Calculated properties

Compound & Space group & Case & Theory & Remark & Result & experimental value \\
\hline
MgSc$_2$S$_4$ thiospinel & - & H in an interstitial position & r2SCAN+rVV10, against HSE06's band edges & - & defect's deepest level, from the nearer band edge 0.52 eV; defect's donor level, below the conduction-band bottom 0.52 eV; defect's acceptor level, above the valence-band top 2.10 eV & - \\
Ag$_2$BeGeS$_4$ & I-4, No. 82 & - & HSE06 & - & calculated band gap 2.66 eV & - \\
vanadium platinum carbide (V$_2$PtC) & P6$_3$/mmc, No. 194 & - & r2SCAN & - & formation energy -0.64 eV per atom & - \\
BaNi2Si & Pmmn & - & r2SCAN & - & formation energy -0.47 eV per atom & - \\
pyrochlore Bi2Sn2O7 & Fd-3m & - & r2SCAN+rVV10 & - & volume 13.5 Å³ per atom & - \\
Ba-Zn compound Ba$_5$Zn$_6$ & Cmmm, No. 65 & - & r2SCAN+rVV10 & - & shear modulus 7 GPa; Young's modulus 18 GPa & - \\
InSi$_3$Bi & P2$_1$/m, No. 11 & - & r2SCAN+rVV10 & - & formation energy 0.40 eV per atom & - \\
scandium indium selenide (Sc$_2$InSe) & P6$_3$/mmc, No. 194 & neutral In vacancy defect & r2SCAN & - & change of the net moment by a vacancy 1.28 μB & - \\
rhombohedral Sb2Te3 & R-3m & - & r2SCAN+D4 & - & exfoliation energy 16.5 meV/Å²; depth of a free layer's highest filled level below the vacuum's 5.085 eV; net moment of a free layer 0 μB per nm²; calculated excess of a free layer's least direct gap over its band gap 0.03 eV; calculated excess of a free layer's band gap over the crystal's 0.56 eV & - \\
Co4Al3Si & Im-3m & - & r2SCAN & - & formation energy -0.53 eV per atom & - \\
Pt-Cu-Sn compound Pt$_2$CuSn$_4$ & R-3m, No. 166 & - & r2SCAN+rVV10 & - & bulk modulus 111 GPa & - \\
iridium sulfide (IrS$_4$) & P2$_1$/c, No. 14 & - & r2SCAN+rVV10 & - & formation energy -0.28 eV per atom & - \\
KDP-type NH$_6$AsO$_4$ & - & - & HSE06 & - & calculated band gap 6.31 eV & - \\
gadolinium yttrium tantalum oxide (Gd$_3$YTa$_{12}$O$_{36}$) & Cm, No. 8 & (110)-oriented surface & r2SCAN & may be polar & surface energy 1.64 J/m² & - \\
hexagonal Gd$_2$O$_2$S & P-3m1, No. 164 & - & r2SCAN+rVV10 & - & density 7.40 g/cm³; energy above competing phases -126 meV/atom; cohesive energy 6.95 eV/atom & density = 7.3 g/cm³ (Tb-activated phosphor) \\
La-Mg-Bi compound La$_2$MgBi$_2$ & I4/mmm, No. 139 & - & r2SCAN & - & density 7.27 g/cm³; energy above competing phases 75 meV/atom; cohesive energy 3.80 eV/atom; states at Fermi level 0.46 per eV per atom & - \\
Sr$_{16}$Y$_7$Bi$_8$NbO$_{48}$ & P1, No. 1 & - & r2SCANh & - & net magnetic moment 0.00 μB per atom & - \\
o-Fe$_3$B(101) slab & - & slab: large & RPBE & - & adsorption energy of S by RPBE -2.52 eV & - \\
lithium tantalum oxide (Li$_2$Ta$_4$O$_{11}$) & R-3c, No. 167 & (01-12)-oriented surface & r2SCAN+rVV10 & about 1.8 eV less on a face of like energy & semilocal electron affinity 4.54 eV; semilocal ionisation energy 8.52 eV & - \\
copper rhodium tin sulfide (CuRhSnS$_4$) & P4$_1$22, No. 91 & (110)-oriented surface & r2SCAN & - & surface energy 0.76 J/m² & - \\
V4SiSb2 & I4/mcm & - & r2SCAN & - & density 6.65 g/cm³; energy above competing phases 10 meV/atom; cohesive energy 4.44 eV/atom; states at Fermi level 0.62 per eV per atom & - \\
lanthanum cobalt boride (LaCo$_4$B) & P6/mmm, No. 191 & (11-20)-oriented surface & r2SCAN & - & work function 3.67 eV & - \\
SnBr$_2$F$_2$ & C2/c, No. 15 & - & HSE06 & - & calculated band gap 3.20 eV & - \\
gallium aluminum antimonide (Ga$_2$AlSb$_3$) & I-4m2, No. 119 & - & r2SCAN & - & shear modulus 34 GPa; Young's modulus 84 GPa & - \\
ordered Mg$_{0.25}$Cd$_{0.5}$Zn$_{0.25}$Te & I-4, No. 82 & - & HSE06 with spin-orbit coupling where it matters, averaged at 300 K, over all directions & - & mean hole mass in HSE06 0.61 mₑ & - \\
Ag-Zn-In compound Ag$_8$Zn$_4$In & C2/m, No. 12 & - & r2SCAN & - & calculated band gap 0.00 eV & - \\
hafnium molybdenum nitride (HfMoN) & P4/nmm, No. 129 & - & r2SCAN+rVV10 & - & formation energy -1.33 eV per atom & - \\
NaSi$_2$N$_3$ & Cmc2$_1$, No. 36 & - & HSE06+D3 & - & formation energy -1.25 eV per atom & - \\
thallium lead selenide (TlPb$_4$Se$_5$) & I4/mmm, No. 139 & - & r2SCAN+rVV10 & - & volume 28.6 Å³ per atom & - \\
CdGaSbSe & Pca21 & - & r2SCAN+rVV10 & - & formation energy -0.44 eV per atom & - \\
Pt-In compound Pt$_3$In$_7$ & Im-3m, No. 229 & - & PBEsol & - & bulk modulus 105 GPa & - \\
ordered AgAlTe$_{0.5}$S$_{1.5}$ & C2, No. 5 & - & r2SCAN+rVV10 & - & shear modulus 17 GPa; Young's modulus 47 GPa & - \\